First-principles data

With GGA-PBE, we obtain for gadolinium monoxide in R3m, #160 a magnetization M of 0.00 μB per atom.

Calculations on MnBi2Te4 in R-3m, #166 ((0001) biaxial strain, ε = +3%) with LDA yield a magnetization M of 0.71 μB per atom.

Calculations on Zr4CoSi in P4/mcc with GGA-PBE yield a magnetization M of 0.00 μB per atom.

Calculations on YErV2O8 in I-4, #82 ((001) biaxial strain, ε = -1.5%) with GGA-PBEsol yield a magnetization M of 0.25 μB per atom.

Calculations on CdMn6CrO12 in R-3, #148 with r²SCAN yield a magnetization M of 1.30 μB per atom.

Calculations on C15b ZrNi5 with GGA-PBE (remark: doubtful) yield a magnetization M of 0.10 μB per atom.

With r²SCAN, we obtain for Fe7Co6Ni in P2/m, #10 a magnetization M of 2.34 μB per atom.

With GGA-PBEsol, we obtain for GdYBi2 in R-3m a magnetization M of 1.74 μB per atom.

With GGA-PBE, we obtain for NiMn2Se4 in Fd-3m, #227 (uniaxial strain ∥ [001]: -0.75%) (remark: doubtful) a magnetization M of 0.83 μB per atom.

With GGA-PBEsol, we obtain for VCuI2F in C2/m, #12 (pressurized to 3 GPa) a magnetization M of 0.00 μB per atom.

With GGA-PBE, we obtain for Fe3V2Sn3 in Ibam a magnetization M of 0.77 μB per atom.

Calculations on MnSnTi2O6 in R3, #146 (lattice parameters set to MnCoTi2O6 values) with LDA yield a magnetization M of 0.50 μB per atom.

With GGA-PBEsol, we obtain for NaLiMn4S8 in F-43m (at 5 GPa) a magnetization M of 0.71 μB per atom.

Calculations on Mn2AlAs3 in P-6m2, #187 with r²SCAN yield a magnetization M of 1.18 μB per atom.

With PBE+U, we obtain for a freestanding sheet of VSSe (biaxial in-plane strain ε = +1%) a magnetization M of 0.33 μB per atom.

With WC, we obtain for rock-salt chromium nitride in Fm-3m, #225 (remark: not the ground state) a magnetization M of 0.96 μB per atom.